First-principles data

Within r²SCAN+U, ZnCoCrO4 (P-4m2) is found to have a D_calc of 5.78 g/cc. Within r2SCAN meta-GGA, Cs3NiO2(TeO3) (P-1) is found to have an atomic volume of 25 A^3/atom. Li₂CoO₃ (Fdd2, #43) was studied in r²SCAN+U, where its E_f equals -1.7 eV atom⁻¹. Within PBEsol, Reuss's bound at 300 K, Sc2Pt5In4 (P3m1) is found to have a PBEsol Reuss bulk modulus KR at 300 K of 132 GPa. EuRhCuP₂ (P4/nmm, #129) was studied in r2SCAN meta-GGA, where its D_calc equals 7.50 g/cc, its ΔE vs. competing phases equals 30 meV per atom, its cohesive energy equals 4.58 eV atom⁻¹ and its total DOS at the Fermi energy equals 0.50 per eV per atom. Within DFT (PBEsol), Na2ZnSnS4 (I-4) (compare: mixture) is found to have a V_PBEsol of 24.18 A^3/atom and a PBEsol formation energy of -0.827 eV atom⁻¹. Li2SrIr3 (P6/mmm) was studied in r2SCAN meta-GGA, where its D_calc equals 11.06 g/cc, its cohesive energy equals 4.62 eV atom⁻¹ and its total DOS at the Fermi energy equals 0.33 per eV per atom. osmium trioxide (OsO₃) (Pm-3m, #221) was studied in r2SCAN meta-GGA, where its E_f equals -1.1 eV atom⁻¹. Ca2Pd2Cd (Immm) was studied in r2SCAN meta-GGA, where its D_calc equals 5.95 g/cc, its ΔE vs. competing phases equals -22 meV per atom, its cohesive energy equals 3.36 eV atom⁻¹ and its total DOS at the Fermi energy equals 0.40 per eV per atom. Within r²SCAN+U, Cr₃V₃O₁₀ (P-1, #2) is found to have a D_calc of 4.83 g/cc and a ΔE vs. competing phases of 16 meV per atom. Within r²SCAN+U, Al2V6O9 (C2/m) is found to have a D_calc of 5.02 g/cc and a ΔE vs. competing phases of 170 meV per atom. Within the learned potential PET-OMATPES, at its own relaxed structure and not DFT's, KNi₂Sn₃As₂ (P-6m2, #187) is found to have a MLIP-relaxed volume of 22.44 A^3/atom, an E_f (MLIP energies, MLIP-relaxed geometries) of -0.246 eV atom⁻¹ and an energy relative to competing phases from a machine-learning potential at its own optimized geometries of 92 meV per atom. LaMoO4Cl (Pc) (start: HSE06) was studied in G0W0@HSE06, where its minimum direct G0W0 band gap (HSE06 starting point) equals 5.67 eV and its G0W0 offset of the lowest direct gap above the band gap (HSE06 starting point) equals 0.00 eV. Within r2SCAN meta-GGA, CsAlF₃ (I4mm, #107) is found to have a net spin moment of 0.0 μB/atom. Within r²SCAN+rVV10, PbPtBr₆ (P4₂/m, #84) is found to have a net spin moment of 0.0 μB/atom. YOs2Ga3 (Cmmm) was studied in r2SCAN meta-GGA, where its calculated bandgap energy equals 0.0 eV.